First-principles data

According to r2SCAN+rVV10, the reaction C3H8(g) → CH(CH3)2* + H* (dissociative adsorption; CH(CH3)2 goes to the In atom and H to the N atom) at two bonded surface atoms (bare In and bare N) on clean (11-20) face of InN (1.40 nm² cell) (remark: the saddle covers only part of the step) has a d(C–In) at the TS (bond formed) of 3.67 Å, a d(H–N) at the TS (bond formed) of 1.33 Å, a TS bond length of the C–H bond that is cleaved of 1.47 Å and a minimum possible magnitude of the imaginary frequency at the saddle point of 1453 1/cm.